First-principles data

BaCo(PO4)2 (R-3); r2SCAN+U shifted to the HSE06 gap; zero-frequency electronic refractive index: 2.13; ε∞: 4.52; real refractive index (589 nm): 2.38; long-wavelength Δn: 0.020; optical anisotropy Δn (589 nm): 0.047; E_onset (direct absorption, α = 1/μm): 2.59 eV